Calculated properties

HSE06 hybrid DFT gives LaNiGe (P4/nmm) a density of states within about 0.2 eV of the Fermi level of 0.566 states/eV per atom.
MACE-MPA-0 (machine-learned potential) predicts that Th4SiGe3Se4 (C2/m) has a volume of 23.9 Å³/atom.
GGA-PBEsol predicts that CdIn₂PbCl₆ (R3) has a bulk modulus of 24 GPa.
GW (G0W0@r2SCAN) predicts that SnGeO₄ (I4̄m2) ((001) plane strained biaxially by -0.8%) has a calculated band gap of 3.60 eV.